Relaxed structures from a DFT study of these cases:
- a Si dangling bond (backed by three C) with added S near the interface of SiO2 on the polar faces of 4H-SiC
- a Si dangling bond (backed by three C) near the interface of SiO2 on the polar faces of 4H-SiC

They can include metastable forms and reference structures, such as a clean host or a free molecule. Learned potentials proposed many of the starting structures, and made any amorphous part.

A periodic cell (C91H7O63SSi120, charge +1), relaxed in r2SCAN:
282
Lattice="11.0972 0 0 -0.4268 11.089 0 -0.8096 0.6209 25.9901" pbc="T T T"
C 4.055 4.638 0.478
C 4.93 1.636 0.633
C 3.167 7.631 0.61
C 7.958 1.046 0.723
C 1.881 2.387 0.748
C 0.969 5.307 0.715
C 6.156 6.867 0.684
C 8.276 9.029 0.696
C 2.314 10.566 0.747
C 10.847 0.115 0.757
C 10.009 3.058 0.775
C 7.03 3.895 0.763
C 9.182 6.073 0.803
C 0.181 8.294 0.792
C 5.3 9.82 0.776
Si 3.622 2.903 1.215
Si 2.752 5.859 1.151
Si 6.594 2.18 1.333
Si 5.734 5.134 1.273
Si 7.851 7.324 1.341
Si 4.875 8.089 1.318
Si 1.894 8.824 1.329
Si 7.031 10.326 1.258
Si 1.456 0.666 1.368
Si 0.602 3.585 1.37
Si 8.734 4.324 1.377
Si -0.227 6.591 1.424
Si 9.982 9.503 1.369
Si 4.03 11.047 1.351
Si 9.63 1.37 1.483
C 3.62 2.906 3.148
C 2.751 5.851 3.112
C 6.594 2.159 3.224
C 5.727 5.119 3.18
C 7.875 7.326 3.226
C 4.878 8.078 3.206
C 1.905 8.812 3.221
C 7.034 10.319 3.183
C 4.034 11.043 3.232
C 1.468 0.675 3.251
C 9.601 1.395 3.32
C 0.618 3.617 3.251
C 8.735 4.365 3.252
C -0.221 6.579 3.28
C 10 9.527 3.252
Si 6.172 0.437 3.848
Si 3.185 1.187 3.842
Si 5.31 3.395 3.826
Si 2.341 4.134 3.805
Si 7.437 5.602 3.842
Si 4.449 6.348 3.809
Si 1.498 7.08 3.838
Si 6.592 8.578 3.825
Si 0.21 1.903 3.908
Si 8.299 2.642 3.877
Si 10.445 4.852 3.88
Si 9.582 7.811 3.879
Si 3.607 9.314 3.852
Si 0.62 10.033 3.869
Si 8.727 10.758 3.887
C 6.173 0.428 5.747
C 3.186 1.183 5.75
C 5.316 3.392 5.732
C 2.344 4.137 5.723
C 7.444 5.607 5.739
C 4.456 6.353 5.72
C 1.496 7.083 5.74
C 6.593 8.575 5.732
C 0.203 1.907 5.787
C 8.301 2.644 5.762
C 10.444 4.861 5.764
C 9.587 7.817 5.766
C 3.61 9.313 5.753
C 0.625 10.038 5.768
C 8.728 10.765 5.773
Si 5.733 5.122 6.35
Si 1.484 0.678 6.391
Si 9.582 1.406 6.377
Si 6.591 2.151 6.364
Si 3.615 2.905 6.37
Si 0.642 3.64 6.369
Si 8.73 4.375 6.365
Si 2.765 5.855 6.37
Si -0.214 6.59 6.364
Si 7.868 7.337 6.358
Si 4.887 8.076 6.361
Si 1.91 8.808 6.38
Si 10.014 9.541 6.392
Si 7.019 10.289 6.386
Si 4.039 11.037 6.377
C 5.733 5.128 8.241
C -0.206 6.599 8.25
C 7.87 7.346 8.244
C 1.483 0.681 8.287
C 9.58 1.405 8.255
C 6.59 2.147 8.251
C 3.618 2.903 8.274
C 0.647 3.643 8.254
C 8.735 4.377 8.252
C 2.764 5.856 8.277
C 4.892 8.077 8.265
C 1.912 8.809 8.28
C 10.018 9.548 8.285
C 7.021 10.296 8.284
C 4.038 11.035 8.28
Si 10.04 3.122 8.842
Si 6.998 3.877 8.838
Si 9.173 6.132 8.834
Si 7.876 0.937 8.91
Si 4.893 1.671 8.915
Si 1.914 2.414 8.908
Si 4.042 4.625 8.905
Si 1.057 5.362 8.902
Si 6.171 6.845 8.886
Si 3.193 7.58 8.91
Si 0.205 8.316 8.904
Si 8.303 9.062 8.903
Si 5.316 9.8 8.909
Si 2.335 10.535 8.908
Si -0.661 11.281 8.903
C 10.048 3.112 10.707
C 6.992 3.875 10.699
C 9.181 6.142 10.699
C 7.877 0.947 10.831
C 4.895 1.676 10.837
C 1.913 2.422 10.816
C 4.05 4.627 10.821
C 1.057 5.358 10.823
C 6.177 6.848 10.794
C 3.199 7.58 10.832
C 0.205 8.313 10.816
C 8.305 9.066 10.807
C 5.317 9.804 10.817
C 2.333 10.536 10.81
C -0.666 11.291 10.803
Si 8.74 4.374 11.114
Si 1.474 0.691 11.403
Si 0.601 3.629 11.433
Si 5.779 5.115 11.405
Si 2.772 5.848 11.438
Si -0.235 6.58 11.418
Si 7.893 7.321 11.398
Si 1.909 8.813 11.43
Si 10.019 9.564 11.411
Si 7.026 10.302 11.439
Si 4.037 11.036 11.442
Si 9.586 1.443 11.45
Si 6.606 2.194 11.457
Si 3.614 2.909 11.463
Si 4.913 8.082 11.453
C 8.747 4.366 12.842
C 1.479 0.692 13.265
C 5.819 5.114 13.307
C 7.918 7.292 13.3
C 10.029 9.579 13.292
C 7.024 10.305 13.332
C 4.04 11.048 13.345
C 9.578 1.47 13.435
C 6.612 2.224 13.422
C 3.597 2.92 13.4
C 0.56 3.628 13.374
C 2.797 5.838 13.373
C -0.238 6.556 13.391
C 4.925 8.089 13.401
C 1.91 8.812 13.364
Si 7.647 5.461 13.825
Si 3.166 1.176 13.943
Si 8.357 2.902 13.899
Si 10.206 4.794 13.872
Si 4.558 6.337 13.933
Si 1.5 7.061 13.875
Si 9.603 7.844 13.885
Si 0.622 10.08 13.914
Si 8.728 10.799 13.947
Si 6.178 0.465 13.963
Si 0.216 1.888 13.982
Si 5.314 3.454 14.002
Si 2.262 4.124 13.967
Si 6.67 8.553 13.965
Si 3.627 9.332 13.969
C 8.731 4.417 15.172
O 9.514 7.971 15.514
O 6.03 0.431 15.576
O 2.95 1.104 15.581
O 0.403 1.694 15.648
O 5.277 3.716 15.649
O 2.056 4.142 15.602
O 4.683 6.27 15.575
O 6.962 8.586 15.604
O 3.52 9.391 15.625
O 0.702 10.266 15.566
O 8.72 10.539 15.582
Si 1.532 0.627 16.233
S 1.453 7.406 16.156
Si 8.452 9.032 16.153
H 8.715 4.451 16.258
Si 4.986 5.024 16.579
Si 3.126 8.633 16.978
Si 6.167 0.7 17.147
H 10.367 1.757 17.097
Si 2.09 4.702 17.099
O 1.219 6.12 17.101
O 7.406 1.713 17.331
O 3.638 4.868 17.488
O 4.833 1.419 17.748
O 6.108 5.31 17.699
O 4.458 8.111 17.703
O 8.691 8.963 17.722
O 1.634 0.533 17.845
O 5.965 10.338 17.86
O 9.983 1.51 17.95
O 2.213 9.321 18.098
O 1.356 3.933 18.287
Si 8.568 2.127 18.377
O 8.661 3.757 18.438
Si 5.5 8.984 18.628
O 8.921 6.467 18.708
Si 8.346 7.969 18.948
O 6.72 8.011 19.034
Si 1.469 10.472 18.993
Si 4.604 2.112 19.203
Si 5.85 5.004 19.311
O 5.46 3.44 19.398
Si 8.701 5.028 19.448
O 3.049 2.413 19.494
O 0.054 10.05 19.627
O 8.142 1.459 19.785
Si 1.828 3.412 19.765
H 4.824 5.867 19.885
O 4.709 9.416 19.954
O 7.237 5.167 20.131
O 2.482 10.759 20.241
O 5.13 1.021 20.258
O 9.017 8.605 20.259
O 0.515 2.72 20.405
O 9.859 4.756 20.537
Si 4.06 10.694 20.691
O 2.302 4.584 20.809
Si 10.076 9.703 20.801
Si 8.625 1.15 21.293
O 9.248 10.999 21.299
Si -0.557 3.521 21.352
O 1.034 6.683 21.724
O 9.403 2.484 21.797
O -0.226 9.02 22.034
Si 1.603 5.221 22.147
O 7.314 0.868 22.204
O 4.524 10.582 22.232
O 0.349 4.222 22.519
Si 0.196 7.636 22.735
Si 5.598 11.478 23.079
O 9.963 6.805 23.187
O 2.535 5.467 23.448
O 5.175 1.536 23.798
O 1.158 7.918 24.012
O 8.828 4.473 24.092
O 4.14 3.699 24.214
O 9.773 2.045 24.326
O 5.068 6.002 24.284
O 3.938 8.198 24.255
O 6.68 8.249 24.264
O 2.381 10.13 24.32
O 8.697 10.389 24.322
O 6.145 10.649 24.336
O -0.01 11.236 24.323
O 2.599 1.604 24.361
Si 9.59 5.889 24.463
Si 3.675 5.173 24.575
Si 4.065 2.204 24.74
Si 2.442 8.574 24.75
Si 5.319 7.52 24.805
Si 7.317 9.668 24.837
Si 1.49 11.33 24.895
Si 9.628 11.632 24.884
Si 8.793 3.133 25.038
O 7.437 2.15 25.311
O -0.091 5.678 25.273
O 8.552 6.779 25.345
H 0.986 3.018 25.643
H 6.253 4.502 25.658
H -0.65 8.869 25.687
H 4.455 10.453 25.674

A periodic cell (C91H7O63SSi120, charge -1), relaxed in r2SCAN:
282
Lattice="11.0972 0 0 -0.4268 11.089 0 -0.8096 0.6209 25.9901" pbc="T T T"
C 4.046 4.633 0.489
C 4.92 1.631 0.638
C 3.16 7.619 0.62
C 10.84 0.105 0.75
C 7.951 1.036 0.724
C 1.874 2.375 0.746
C 0.961 5.295 0.716
C 6.147 6.857 0.689
C 8.265 9.022 0.689
C 2.308 10.554 0.746
C 10.004 3.045 0.773
C 7.021 3.883 0.764
C 9.172 6.061 0.8
C 0.172 8.282 0.791
C 5.293 9.81 0.769
Si 3.613 2.894 1.222
Si 2.742 5.847 1.162
Si 6.585 2.169 1.337
Si 5.725 5.123 1.28
Si 7.843 7.315 1.34
Si 4.866 8.079 1.323
Si 1.884 8.812 1.333
Si 7.023 10.315 1.259
Si 1.448 0.654 1.368
Si 0.595 3.573 1.373
Si 8.726 4.311 1.377
Si -0.237 6.578 1.424
Si 9.972 9.493 1.366
Si 4.023 11.037 1.351
Si 9.623 1.359 1.483
C 2.737 5.834 3.116
C 1.456 0.659 3.248
C 6.581 2.142 3.223
C 3.606 2.89 3.151
C 8.722 4.347 3.249
C 5.714 5.102 3.181
C 7.862 7.31 3.222
C 4.865 8.063 3.205
C 1.891 8.796 3.22
C 9.987 9.512 3.246
C 7.021 10.303 3.179
C 4.022 11.027 3.229
C 9.59 1.379 3.317
C 0.606 3.599 3.251
C -0.235 6.563 3.276
Si 3.171 1.169 3.848
Si 5.296 3.377 3.833
Si 2.327 4.116 3.815
Si 7.424 5.585 3.844
Si 4.435 6.331 3.816
Si 1.483 7.063 3.844
Si 6.577 8.562 3.828
Si 6.157 0.42 3.853
Si 0.198 1.885 3.913
Si 8.285 2.623 3.88
Si 10.432 4.834 3.883
Si 9.568 7.795 3.88
Si 3.593 9.297 3.857
Si 0.605 10.017 3.872
Si 8.713 10.742 3.889
C 6.153 0.406 5.745
C 3.169 1.161 5.75
C 5.297 3.369 5.732
C 2.328 4.114 5.725
C 7.426 5.584 5.733
C 4.438 6.331 5.719
C 1.477 7.062 5.738
C 6.572 8.555 5.726
C 3.591 9.292 5.749
C 0.187 1.884 5.786
C 8.282 2.619 5.757
C 10.428 4.838 5.759
C 9.569 7.796 5.76
C 0.606 10.018 5.765
C 8.708 10.744 5.768
Si 1.468 0.655 6.404
Si 9.563 1.385 6.383
Si 6.571 2.127 6.373
Si 3.597 2.881 6.383
Si 0.624 3.617 6.379
Si 8.712 4.348 6.366
Si 5.715 5.098 6.358
Si 2.747 5.833 6.38
Si -0.233 6.567 6.369
Si 7.847 7.317 6.357
Si 4.867 8.055 6.369
Si 1.892 8.786 6.386
Si 9.994 9.521 6.395
Si 6.999 10.267 6.392
Si 4.019 11.012 6.388
C 8.713 4.344 8.236
C 5.71 5.097 8.237
C -0.232 6.571 8.242
C 7.84 7.322 8.227
C 1.465 0.654 8.291
C 9.56 1.382 8.252
C 6.567 2.116 8.251
C 3.596 2.871 8.278
C 0.627 3.615 8.252
C 2.741 5.83 8.274
C 4.864 8.05 8.261
C 1.89 8.783 8.273
C 9.992 9.526 8.274
C 6.996 10.269 8.279
C 4.013 11.004 8.283
Si 6.98 3.847 8.844
Si 9.137 6.1 8.821
Si 7.858 0.907 8.917
Si 4.869 1.635 8.934
Si 1.89 2.388 8.93
Si 10.021 3.099 8.857
Si 4.015 4.595 8.918
Si 1.034 5.332 8.915
Si 6.143 6.818 8.889
Si 3.165 7.552 8.926
Si 0.181 8.294 8.901
Si 8.277 9.034 8.903
Si 5.291 9.77 8.922
Si 2.312 10.501 8.932
Si -0.682 11.257 8.91
C 10.034 3.088 10.713
C 6.976 3.837 10.694
C 9.126 6.108 10.658
C 7.862 0.912 10.823
C 4.871 1.625 10.846
C 1.886 2.393 10.829
C 4.017 4.591 10.817
C 1.026 5.332 10.817
C 6.138 6.815 10.779
C 3.165 7.549 10.834
C 0.17 8.292 10.782
C 8.273 9.034 10.794
C 5.29 9.765 10.821
C 2.303 10.489 10.831
C -0.689 11.268 10.795
Si 8.723 4.349 11.142
Si 1.45 0.658 11.423
Si 5.75 5.074 11.396
Si -0.298 6.559 11.374
Si 7.85 7.285 11.392
Si 9.992 9.54 11.399
Si 6.999 10.269 11.444
Si 9.57 1.423 11.461
Si 6.589 2.152 11.459
Si 3.594 2.869 11.482
Si 0.582 3.615 11.486
Si 2.738 5.821 11.471
Si 4.876 8.043 11.472
Si 1.86 8.755 11.474
Si 4.007 10.978 11.484
C 8.771 4.351 12.862
C -0.355 6.556 13.223
C 1.455 0.65 13.277
C 5.795 5.06 13.265
C 7.854 7.266 13.283
C 9.986 9.569 13.262
C 6.995 10.275 13.328
C 9.569 1.455 13.431
C 6.608 2.169 13.387
C 3.597 2.861 13.395
C 0.566 3.621 13.433
C 2.762 5.814 13.376
C 4.888 8.039 13.405
C 1.827 8.713 13.397
C 4.005 10.953 13.398
Si 7.62 5.42 13.811
Si 9.546 7.827 13.819
Si 8.347 2.893 13.894
Si 4.537 6.277 13.931
Si 0.584 10.021 13.923
Si 8.703 10.79 13.927
Si 6.15 0.425 13.975
Si 3.152 1.119 13.95
Si 0.212 1.874 14.002
Si 5.326 3.396 13.972
Si 2.302 4.104 14.034
Si 10.228 4.847 13.999
Si 1.324 6.918 13.972
Si 6.625 8.522 13.971
Si 3.534 9.197 14.051
C 8.646 4.392 15.179
O 9.454 7.998 15.441
O 4.822 6.172 15.544
O 6.049 0.456 15.597
O 2.954 1.001 15.582
O 5.433 3.616 15.605
O 6.932 8.604 15.607
O 0.631 10.218 15.567
O 8.689 10.563 15.563
O 0.418 1.662 15.665
O 2.446 4.139 15.65
O 3.357 9.024 15.674
S 0.494 6.106 15.825
Si 8.435 9.051 16.125
Si 1.527 0.555 16.229
H 8.578 4.429 16.262
Si 5.111 4.913 16.546
Si 2.307 5.196 16.963
Si 6.241 0.815 17.149
H 10.399 1.75 17.096
O 2.68 6.813 17.122
Si 3.175 8.318 17.139
O 7.443 1.883 17.296
O 3.841 4.687 17.5
O 6.275 5.271 17.625
O 8.758 8.994 17.686
O 1.661 0.444 17.832
O 4.895 1.481 17.776
O 4.651 8.341 17.772
O 9.998 1.528 17.949
O 6.196 10.515 17.909
O 2.159 9.153 18.1
O 1.469 4.606 18.262
Si 8.608 2.197 18.373
O 8.764 3.809 18.521
O 8.963 6.517 18.682
Si 5.664 9.181 18.666
Si 8.427 8.026 18.931
Si 1.517 10.367 18.948
O 6.827 8.149 19.104
Si 4.544 2.275 19.153
Si 5.867 5.092 19.218
O 2.975 2.628 19.274
O 5.469 3.543 19.439
Si 8.701 5.118 19.471
Si 1.874 3.764 19.581
H 4.857 6.025 19.706
O 0.107 10.061 19.671
O 8.148 1.498 19.768
O 4.914 9.66 20.001
O 7.222 5.274 20.102
O 0.522 3.055 20.158
O 2.527 10.722 20.188
O 4.962 1.249 20.332
O 9.117 8.603 20.262
O 9.782 4.916 20.655
Si 4.075 10.841 20.684
O 2.421 4.71 20.825
Si -0.977 9.731 20.816
Si 8.675 1.204 21.259
Si -0.512 3.644 21.262
O 9.252 11.015 21.293
O 9.54 2.505 21.713
O 1.043 6.743 21.739
Si 1.653 5.286 22.131
O -0.231 9.07 22.101
O 7.367 0.966 22.216
O 4.517 10.72 22.243
O 0.417 4.255 22.471
Si 0.183 7.663 22.751
Si 5.638 11.559 23.07
O 9.956 6.814 23.197
O 2.538 5.544 23.471
O 5.246 1.605 23.852
O 8.829 4.462 24.091
O 1.125 7.914 24.055
O 4.066 3.703 24.21
O 9.763 2.032 24.307
O 5.077 5.984 24.305
O 3.924 8.172 24.262
O 6.664 8.25 24.269
O 2.381 10.107 24.327
O 8.708 10.369 24.325
O 6.166 10.666 24.3
O -0.005 11.239 24.324
O 2.626 1.568 24.353
Si 9.586 5.882 24.457
Si 3.66 5.186 24.584
Si 4.068 2.209 24.745
Si 5.313 7.509 24.811
Si 2.43 8.553 24.761
Si 7.31 9.672 24.826
Si 1.495 11.312 24.893
Si 9.627 11.624 24.875
Si 8.796 3.122 25.034
O 7.448 2.136 25.318
O -0.102 5.66 25.276
O 8.54 6.764 25.342
H 0.982 3.008 25.641
H 6.242 4.49 25.659
H -0.657 8.856 25.686
H 4.451 10.441 25.667

A periodic cell (C91H7O63SSi120, charge +1), relaxed in HSE06:
282
Lattice="11.0972 0 0 -0.4268 11.089 0 -0.8096 0.6209 25.9901" pbc="T T T"
C 4.058 4.636 0.515
C 3.165 7.627 0.638
C 7.96 1.049 0.744
C 4.933 1.635 0.657
C 0.967 5.302 0.734
C 6.153 6.866 0.715
C 8.271 9.034 0.716
C 10.848 0.116 0.78
C 1.885 2.383 0.773
C 10.011 3.054 0.803
C 7.029 3.893 0.792
C 9.181 6.07 0.816
C 0.18 8.292 0.817
C 5.302 9.819 0.793
C 2.315 10.563 0.772
Si 3.626 2.899 1.243
Si 2.749 5.854 1.18
Si 5.734 5.132 1.305
Si 4.873 8.089 1.342
Si 7.031 10.33 1.282
Si 1.457 0.664 1.393
Si 6.594 2.178 1.363
Si 0.604 3.581 1.397
Si 8.734 4.322 1.402
Si -0.228 6.587 1.446
Si 7.851 7.324 1.359
Si 1.892 8.821 1.354
Si 9.979 9.503 1.389
Si 4.032 11.045 1.372
Si 9.63 1.368 1.51
C 2.747 5.846 3.132
C 6.59 2.154 3.248
C 3.617 2.901 3.17
C 5.724 5.115 3.205
C 7.872 7.322 3.242
C 4.873 8.075 3.226
C 1.902 8.808 3.241
C 7.03 10.316 3.201
C 1.465 0.671 3.271
C 9.598 1.391 3.344
C 0.616 3.612 3.274
C 8.732 4.36 3.273
C -0.225 6.574 3.299
C 9.996 9.524 3.269
C 4.031 11.039 3.25
Si 5.305 3.39 3.848
Si 2.338 4.129 3.825
Si 4.444 6.344 3.827
Si 6.588 8.575 3.839
Si 6.167 0.432 3.866
Si 3.182 1.182 3.861
Si 0.207 1.898 3.927
Si 8.294 2.636 3.895
Si 10.441 4.847 3.897
Si 7.433 5.598 3.859
Si 1.494 7.075 3.855
Si 9.578 7.807 3.893
Si 3.603 9.31 3.869
Si 0.615 10.029 3.885
Si 8.722 10.753 3.904
C 5.308 3.384 5.749
C 2.34 4.129 5.739
C 4.448 6.347 5.733
C 6.585 8.569 5.74
C 6.165 0.42 5.759
C 3.18 1.177 5.765
C 0.197 1.901 5.802
C 8.292 2.636 5.776
C 10.438 4.853 5.777
C 7.437 5.599 5.752
C 1.49 7.077 5.753
C 9.58 7.81 5.776
C 3.602 9.308 5.764
C 0.618 10.033 5.781
C 8.72 10.758 5.785
Si 1.478 0.672 6.403
Si 9.574 1.399 6.385
Si 6.581 2.142 6.376
Si 3.609 2.897 6.387
Si 0.636 3.633 6.381
Si 8.723 4.365 6.373
Si 5.723 5.114 6.359
Si 2.758 5.848 6.382
Si -0.22 6.582 6.37
Si 7.859 7.331 6.361
Si 4.879 8.071 6.369
Si 1.903 8.801 6.389
Si 10.006 9.535 6.398
Si 7.01 10.282 6.394
Si 4.031 11.03 6.389
C 5.719 5.117 8.247
C 7.856 7.338 8.239
C 1.475 0.675 8.296
C 9.572 1.397 8.259
C 6.576 2.132 8.26
C 3.609 2.893 8.29
C 0.64 3.634 8.262
C 8.726 4.363 8.255
C 2.753 5.847 8.285
C -0.216 6.587 8.251
C 4.879 8.069 8.268
C 1.902 8.801 8.284
C 10.007 9.541 8.285
C 7.009 10.286 8.288
C 4.028 11.026 8.289
Si 10.035 3.111 8.846
Si 6.985 3.864 8.833
Si 9.158 6.121 8.821
Si 7.869 0.925 8.912
Si 4.879 1.657 8.932
Si 1.905 2.406 8.921
Si 4.027 4.616 8.917
Si 1.048 5.351 8.909
Si 6.157 6.836 8.882
Si 3.182 7.57 8.915
Si 0.193 8.307 8.898
Si 8.291 9.053 8.896
Si 5.304 9.79 8.915
Si 2.326 10.526 8.915
Si -0.67 11.273 8.903
C 10.047 3.1 10.71
C 6.976 3.855 10.687
C 9.157 6.127 10.674
C 7.872 0.931 10.826
C 1.902 2.415 10.83
C 4.028 4.618 10.835
C 1.046 5.349 10.828
C 6.156 6.835 10.78
C 3.184 7.572 10.831
C 0.188 8.302 10.794
C 8.289 9.052 10.793
C 5.304 9.79 10.821
C 2.32 10.525 10.812
C -0.675 11.282 10.797
C 4.877 1.656 10.861
Si 8.726 4.359 11.088
Si 1.463 0.681 11.402
Si 9.58 1.432 11.449
Si 6.599 2.172 11.446
Si 5.765 5.099 11.384
Si -0.264 6.569 11.384
Si 7.871 7.306 11.371
Si 1.888 8.799 11.421
Si 10.005 9.553 11.383
Si 7.014 10.288 11.43
Si 3.598 2.9 11.485
Si 0.596 3.624 11.452
Si 2.754 5.851 11.458
Si 4.897 8.068 11.45
Si 4.018 11.006 11.465
C 8.735 4.344 12.814
C 1.468 0.682 13.262
C 5.809 5.088 13.27
C -0.298 6.542 13.305
C 7.884 7.273 13.266
C 1.869 8.786 13.325
C 10.007 9.567 13.256
C 7.014 10.287 13.321
C 9.575 1.459 13.433
C 6.612 2.188 13.387
C 3.585 2.914 13.44
C 0.559 3.631 13.414
C 2.771 5.861 13.409
C 4.913 8.066 13.395
C 4.016 10.99 13.388
Si 10.183 4.791 13.85
Si 7.632 5.441 13.785
Si 9.567 7.83 13.805
Si 8.348 2.887 13.873
Si 4.565 6.314 13.923
Si 1.398 7.064 13.891
Si 6.658 8.536 13.945
Si 0.603 10.059 13.883
Si 8.719 10.782 13.924
Si 6.166 0.437 13.956
Si 3.155 1.148 13.951
Si 0.215 1.876 13.994
Si 5.338 3.424 13.963
Si 2.259 4.156 14.016
Si 3.566 9.24 13.999
C 8.709 4.413 15.133
O 9.525 7.931 15.446
O 0.658 10.232 15.525
O 6.056 0.435 15.571
O 2.951 1.034 15.583
O 5.458 3.662 15.601
O 4.828 6.217 15.553
O 6.987 8.553 15.578
O 3.365 9.01 15.644
O 8.732 10.503 15.554
O 0.426 1.67 15.658
O 2.102 4.323 15.667
S 0.799 7.079 16.048
Si 8.475 8.998 16.117
Si 1.527 0.556 16.213
H 8.692 4.452 16.218
Si 5.229 4.972 16.519
O 2.369 6.769 16.826
Si 6.217 0.724 17.135
H 10.388 1.741 17.086
Si 2.412 5.028 17.063
Si 3.121 8.349 17.083
O 7.453 1.737 17.327
O 3.921 4.743 17.46
O 4.886 1.437 17.735
O 6.321 5.288 17.653
O 8.752 8.914 17.678
O 4.518 8.115 17.807
O 6.033 10.358 17.827
O 1.244 11.472 17.811
O 10.018 1.515 17.948
O 2.084 9.063 18.069
O 1.522 4.637 18.329
Si 8.609 2.131 18.388
O 8.726 3.754 18.499
Si 5.576 9.038 18.642
O 8.958 6.458 18.697
Si 8.393 7.96 18.929
Si 1.469 10.313 18.944
O 6.777 8.043 19.03
Si 4.564 2.209 19.125
O 3.01 2.646 19.214
Si 5.913 5.024 19.249
O 5.507 3.47 19.368
Si 8.72 5.047 19.477
O 0.062 9.991 19.64
Si 1.907 3.725 19.659
H 4.869 5.919 19.735
O 8.169 1.443 19.782
O 4.84 9.541 19.967
O 7.251 5.2 20.136
O 0.558 3.005 20.168
O 2.509 10.643 20.153
O 4.938 1.16 20.279
O 9.043 8.578 20.252
O 9.822 4.835 20.626
Si 4.058 10.757 20.672
Si 10.087 9.669 20.815
O 2.457 4.669 20.87
Si 8.68 1.151 21.282
Si -0.488 3.581 21.285
O 9.248 10.96 21.299
O 9.568 2.442 21.714
O 1.058 6.686 21.762
O -0.234 8.996 22.06
O 7.357 0.935 22.207
Si 1.67 5.244 22.183
O 4.541 10.669 22.208
O 0.443 4.194 22.476
Si 0.2 7.623 22.77
Si 5.631 11.529 23.071
O 9.978 6.78 23.22
O 2.546 5.496 23.512
O 5.214 1.567 23.827
O 1.153 7.917 24.046
O 8.834 4.46 24.125
O 4.125 3.701 24.242
O 9.747 2.031 24.334
O 5.078 5.999 24.328
O 3.934 8.19 24.287
O 6.674 8.253 24.304
O 2.375 10.119 24.348
O 6.168 10.658 24.304
O 2.627 1.585 24.382
O 8.711 10.379 24.358
O -0.003 11.257 24.351
Si 9.589 5.876 24.496
Si 3.687 5.175 24.624
Si 4.081 2.204 24.762
Si 5.316 7.52 24.84
Si 2.44 8.567 24.78
Si 7.315 9.677 24.853
Si 1.496 11.327 24.921
Si 9.63 11.632 24.909
Si 8.792 3.123 25.07
O -0.099 5.672 25.313
O 7.439 2.149 25.359
O 8.551 6.764 25.374
H 0.992 3.012 25.669
H 6.251 4.502 25.688
H -0.651 8.869 25.713
H 4.462 10.451 25.691
